Formula  Space group  System  Functional  Intraband plasma frequency [eV]
monoclinic InZr2S4  P2/m  -  r2SCAN, from the optical spectrum  2.78
rhombohedral HgSn2As2  R-3m  -  r2SCAN+rVV10, from the optical spectrum  5.51
Zr5Al4  P63/mcm  -  r2SCAN, from the optical spectrum  2.82
tetragonal Y5AlTe4  I4/m  -  r2SCAN+rVV10, from the optical spectrum  3.45
trigonal Zr2TiC3  P-3m1  -  r2SCAN, from the optical spectrum  3.46
orthorhombic Ni4InSb  Cmcm  -  r2SCAN+rVV10, from the optical spectrum  3.28
orthorhombic Ca2Pd2Bi  Fdd2  -  r2SCAN, from the optical spectrum  2.59
rhombohedral Lu2AsTe  R-3m  wavelength: 633, thickness: 10  r2SCAN, from the optical spectrum  4.19
cubic Zr4Co7Ge6  Im-3m  -  r2SCAN, from the optical spectrum  1.33
B19 WIr  Pmma  -  r2SCAN, from the optical spectrum  6.69
orthorhombic TaPd5  Cmmm  -  r2SCAN, from the optical spectrum  3.90
tetragonal Sc2BiO  P4/nmm  -  r2SCAN, from the optical spectrum  2.41
La4IrSe3  Cmmm  -  r2SCAN+rVV10, from the optical spectrum  2.35
CuMg4O5  I4/mmm  -  r2SCAN, from the optical spectrum  2.18
orthorhombic Sc2HfN3  Immm  wavelength: 633, thickness: 10  PBEsol, from the optical spectrum  5.77
cubic ZrZn  Pm-3m  wavelength: 633, thickness: 10  r2SCAN, from the optical spectrum  2.04
tetragonal Mg7Pt2Au2  I4/mmm  -  r2SCAN, from the optical spectrum  6.28
trigonal CaLaPt2P2  P-3m1  -  r2SCAN, from the optical spectrum  3.94
V-phase Sc2AlSi2  -  -  r2SCAN, from the optical spectrum  3.36
tetragonal TaV2W2Si10  I4/mmm  -  r2SCAN, from the optical spectrum  3.55
tetragonal HoFe2Si2  I4/mmm  -  r2SCAN, from the optical spectrum  4.00
tetragonal MnZn8  I4/mmm  -  r2SCAN, from the optical spectrum  4.05
Pt5B2  C2/c  -  r2SCAN, from the optical spectrum  3.65
ZrSi2-type hafnium digermanide  -  -  r2SCAN, from the optical spectrum  3.88
monoclinic Ta5W11  Pm  -  r2SCAN, from the optical spectrum  6.53
MgTi3N4  Cmmm  -  r2SCAN, from the optical spectrum  5.10
tetragonal Ti3Mn2Rh  P4/mmm  -  r2SCAN, from the optical spectrum  3.93
hexagonal IrAl3  P63/mmc  wavelength: 633, thickness: 10  r2SCAN, from the optical spectrum  3.41
orthorhombic WMn2B4  Immm  -  r2SCAN, from the optical spectrum  4.67
Nd2Cu2Cd  Cmmm  wavelength: 633, thickness: 10  PBEsol, from the optical spectrum  3.76
ScPdSi  Pnma  -  r2SCAN, from the optical spectrum  3.18
AlB2-type HfB2  P6/mmm  -  r2SCAN, from the optical spectrum  4.82